First-principles data

1. a single Au adatom at a close-packed step of Cu(100): transition-state theory on r2SCAN+rVV10 (remark: this method missed its lab check on barriers) per-path rate constant for adatom hopping on the terrace at 25 °C 120 s⁻¹, per-path rate constant for adatom hopping on the terrace at 100 °C 14000 s⁻¹, per-path rate constant for adatom hopping on the terrace at 250 °C 3.1e+06 s⁻¹, per-path rate constant for adatom hopping on the terrace at 400 °C 6.1e+07 s⁻¹
2. single Rh adatom at a B-type step on Rh(111) with 50% Si in the edge row, at every other site: transition-state theory on RPBE with PBEsol's prefactor (remark: the same calculation in r2SCAN+rVV10 missed its lab check on barriers; the added element's arrangement is assumed) per-path rate constant for adatom hopping on the terrace at 25 °C 4.1e+09 s⁻¹, per-path rate constant for adatom hopping on the terrace at 100 °C 1.4e+10 s⁻¹, per-path rate constant for adatom hopping on the terrace at 250 °C 6.1e+10 s⁻¹
3. single Ir adatom at a B-type step on Ir(111) with 50% Ge in the edge row, at every other site: transition-state theory on RPBE with r2SCAN+rVV10's prefactor (remark: the same calculation in r2SCAN+rVV10 missed its lab check on barriers; the adatom is metastable, as it's lower once it enters or rearranges the surface; the added element's arrangement is assumed) per-path rate constant for adatom hopping on the terrace at 25 °C 8.3e+06 s⁻¹, per-path rate constant for adatom hopping on the terrace at 100 °C 1e+08 s⁻¹, per-path rate constant for adatom hopping on the terrace at 250 °C 1.8e+09 s⁻¹, per-path rate constant for adatom hopping on the terrace at 400 °C 8.9e+09 s⁻¹
4. single molybdenum adatom at an A-type step, with its square microfacet, on Ru(0001): transition-state theory on RPBE with PBEsol's prefactor (remark: the same calculation in r2SCAN+rVV10 missed its lab check on barriers) per-path rate constant for adatom hopping on the terrace at 25 °C 1600 s⁻¹, per-path rate constant for adatom hopping on the terrace at 100 °C 120000 s⁻¹, per-path rate constant for adatom hopping on the terrace at 250 °C 1.6e+07 s⁻¹, per-path rate constant for adatom hopping on the terrace at 400 °C 2.4e+08 s⁻¹
5. a single Mo adatom at a close-packed step, with Zn in every second site of its edge, of Mo(110): transition-state theory on PBEsol with r2SCAN+rVV10's prefactor (remark: the same calculation in r2SCAN+rVV10 missed its lab check on barriers; the adatom is metastable, as it's lower once it enters or rearranges the surface; the added element's arrangement is assumed) per-path rate constant for adatom hopping on the terrace at 25 °C 61 s⁻¹, per-path rate constant for adatom hopping on the terrace at 100 °C 7900 s⁻¹, per-path rate constant for adatom hopping on the terrace at 250 °C 2e+06 s⁻¹, per-path rate constant for adatom hopping on the terrace at 400 °C 4.3e+07 s⁻¹
6. a single Ru adatom at a B step (with a triangular microfacet) of Ni(111): transition-state theory on r2SCAN+rVV10 with RPBE's prefactor (remark: this method missed its lab check on barriers; the adatom is metastable, as it's lower once it enters or rearranges the surface; only a scale, as the barrier is under 3 kT) per-path rate constant for adatom hopping on the terrace at 250 °C 1.8e+11 s⁻¹, per-path rate constant for adatom hopping on the terrace at 400 °C 3.1e+11 s⁻¹